Computed values

formula; space group; case; functional; remark; Mo impurity formation energy, referenced to bulk Mo and bulk Nb [eV]
Nb2N; P-31m, trigonal; Mo_Nb; PBEsol on r2SCAN geometries; not checked against measurements; 0.99